Computed values

LDA run on ordered Sr₀.₅Ca₀.₅S (R3̄m, rhombohedral) finished: hole conductivity effective mass (directional harmonic mean) = 0.486 mₑ
DD-RSH-CAM run on LiRuF6 (P312) finished: magnetization M = 0.4 μB per atom
HSE06 run on ordered Pd₅Zn₀.₅Hg₀.₅ (C2/m, monoclinic) finished: DOS within ~0.4 eV of EF = 0.811 states/eV per atom
r2SCANh run on Na₂YAgI₂Br₄ (P1, triclinic) finished: calculated E_gap = 4.2 eV
HSE06 run on TiNi₂Al₃ (P4/mmm, tetragonal) finished: DOS within ~0.2 eV of EF = 0.346 states/eV per atom
SevenNet-l3i5 (machine-learned potential) run on SnB2TiSe6 (R-3) finished: softest optical mode frequency at q = 0 (negative if unstable) = -36.78 1/cm
HSE06 run on ScZrAl (I4mm, tetragonal) finished: elastic modulus C13 = 80.54 GPa, elastic modulus C33 = 103.8 GPa, elastic modulus C44 = 101.1 GPa, Poisson's ratio (Voigt–Reuss–Hill average) = 0.273, longitudinal acoustic velocity (polycrystalline average) = 5.912 km/s, polycrystalline transverse sound velocity = 3.303 km/s
r²SCAN run on MgGa₂Se₄ (I4̄2m, tetragonal) (remark: without LO-TO splitting) finished: maximum zone-center phonon frequency (no LO-TO splitting) = 292 1/cm
vdW-DF run on Cu₂ZnSiO₄ (C2/m, monoclinic) finished: effective mass of electrons = 0.47 mₑ
PET-OMAD-S (machine-learned potential) run on HfZr₂CN₂ (Imm2, orthorhombic) (remark: without LO-TO splitting) finished: maximum zone-center phonon frequency (no LO-TO splitting) = 606 1/cm
LDA run on CdZn₃S₂Te₂ (Pm, monoclinic) (remark: without LO-TO splitting) finished: maximum zone-center phonon frequency (no LO-TO splitting) = 335 1/cm
GGA-PBEsol run on AgVF6 (C2/m) finished: ΔEf = -2.3 eV per atom
vdW-DF run on Fe₂PtPd (P4/mmm, tetragonal), +0.8% biaxial strain in the (001) plane finished: DOS within ~0.2 eV of EF = 0.711 states/eV per atom, average electron speed at the Fermi level = 4.163 10⁵ m/s, spin polarization near EF = -58.08 %, maximum local spin moment = 2.949 Bohr magnetons
TM run on WAlO₄ (C2/m, monoclinic) finished: ΔEf = -2.5 eV per atom
DD-r2SCANH run on SrO₂ (Immm, orthorhombic), +2% uniaxial strain along [100] finished: calculated lowest direct band-gap energy E_dir = 6.202 eV
SOGGA run on LaScMo₁₀ (I4/mmm, tetragonal) finished: V/N = 16 A^3/atom